Simulation summary

CuV2S4 (space group Fd-3m)
functional: DFT (r2SCAN)
d ln μ/d ln V of the magnetic moment μ: 0.96
bulk modulus: 102 GPa

MnPt2Cu6 (space group C2/m)
functional: DFT (r2SCAN)
d ln μ/d ln V of the magnetic moment μ: 0.35
bulk modulus: 175 GPa

CoMn5S8 (space group F-43m, no. 216)
functional: DFT (r2SCAN)
d ln μ/d ln V of the magnetic moment μ: 0.60
bulk modulus: 72.2 GPa

FeTe3O7Cl (space group P21/c, no. 14)
functional: r2SCAN+U+rVV10
d ln μ/d ln V of the magnetic moment μ: 0.03
bulk modulus: 38.0 GPa

Ag3HfF8 (space group Pm-3m, no. 221)
functional: DFT (r2SCAN)
d ln μ/d ln V of the magnetic moment μ: 0.06
bulk modulus: 92.7 GPa

Y4RuGa (space group C2/c, no. 15)
functional: DFT (r2SCAN)
d ln μ/d ln V of the magnetic moment μ: 5.74
bulk modulus: 48.2 GPa

Sc3Al4 (space group Immm, no. 71)
functional: DFT (r2SCAN)
d ln μ/d ln V of the magnetic moment μ: 0.29
bulk modulus: 81.3 GPa

Pr5Sn3 (space group I4/mcm, no. 140)
functional: DFT (r2SCAN)
remark: 4f moments left out
d ln μ/d ln V of the magnetic moment μ: 1.19
bulk modulus: 50.0 GPa

EuP6N12H4 (space group Fmm2, no. 42)
functional: DFT (r2SCAN)
d ln μ/d ln V of the magnetic moment μ: 0.01
bulk modulus: 101 GPa

FeCo4Pt (space group P6/mmm, no. 191)
functional: DFT (r2SCAN)
d ln μ/d ln V of the magnetic moment μ: 0.50
bulk modulus: 198 GPa

Ti4NiZn3 (space group P4/mmm, no. 123)
functional: DFT (r2SCAN)
d ln μ/d ln V of the magnetic moment μ: 1.56
bulk modulus: 124 GPa

Sr3BO5 (space group I4/mcm)
functional: DFT (r2SCAN)
d ln μ/d ln V of the magnetic moment μ: 0.17
bulk modulus: 99.2 GPa

Mg7Zr (space group Fm-3m, no. 225)
functional: DFT (r2SCAN)
d ln μ/d ln V of the magnetic moment μ: 1.11
bulk modulus: 46.2 GPa

K3Pd2O4 (space group Cmcm, no. 63)
functional: DFT (r2SCAN)
d ln μ/d ln V of the magnetic moment μ: 0.11
bulk modulus: 42.6 GPa

La2Mg4CoPt (space group Amm2, no. 38)
functional: DFT (r2SCAN)
d ln μ/d ln V of the magnetic moment μ: 1.06
bulk modulus: 53.5 GPa

Ag3F5 (space group C2/m, no. 12)
functional: DFT (r2SCAN)
d ln μ/d ln V of the magnetic moment μ: 0.00
bulk modulus: 60.8 GPa